DFT results

With DFT (LDA), we obtain for ordered MoS1.75Se0.25 [P3m1, #156] (biaxially strained by -4.5% in the (0001) plane) a calculated band gap of 0.70 eV.

Calculations on In4P2BiSb [Cm, #8] with r²SCAN+rVV10 yield a calculated band gap of 0.00 eV.

With DFT-r2SCAN, we obtain for ZrVP [Pnma, #62] (biaxially strained by -1.5% in the (100) plane) a calculated band gap of 0.00 eV.

Calculations on a sheet of GeS with HSE06@PBE yield a calculated band gap of 1.80 eV.

Calculations on MnP-type nickel monosilicide with MS2 yield a calculated band gap of 0.00 eV. As measured, NiSi (Pnma) has a band gap of 0 eV (metallic, no gap).

With DFT-r2SCAN, we obtain for sodium hexafluoroantimonate [Fm-3m, #225] (under uniaxial strain of +1.6% in the [110] direction) a calculated band gap of 5.82 eV.

Calculations on PbSiC2 [I-42d] with GW (G0W0 from PBE) yield a calculated band gap of 1.65 eV.

With DFT-HSE06, we obtain for zinc metasilicate [Ibam, #72] a calculated band gap of 5.37 eV.